First-principles data

With ωB97M-V//r²SCAN+rVV10, we obtain for H2O2 adsorbed on bare bixbyite In2O3(111) (coverage 0.56 per nm², reacted: split into O2H (on In) and H (on O), 1 O-H bond opened) (remark: other products may be lower) an E_ads for reactive adsorption from the gas phase (negative if exothermic) of -2.25 eV.
With HSE, we obtain for Al on Ga's site next to Be on Ga's site in wurtzite GaN (space group P63mc) (charge 0, spin 1/2, about Cs symmetry, nucleus: Ga with 4 N at 1.94 to 1.95 Å, 4.36 Å from the atom with the most spin, mean of 2 alike) a ⁶⁹Ga quadrupolar coupling constant CQ of 2.08 MHz, a nuclear quadrupole coupling asymmetry η of 0.62, a local spin population from Voronoi analysis of 0.001 electrons and an atomic d spin population ρd (PAW sphere) of 0.001 electrons.